Crystal	Space group	System	Functional	Remark	Result
In₃Fe₂Sr	Cmcm	Ru on the Fe site (Ru(Fe)), on 1 of 8 sublattice sites	GGA-PBEsol	not the ground state	substitution energy E_sub -0.3 eV
TiSc₄As₅	-	(100) thin film, thickness ≈ 8 Å, indexed as {310} in the underlying cubic cell, Hf substituted for the outermost Sc	MS0	-	workfunction 3.9 eV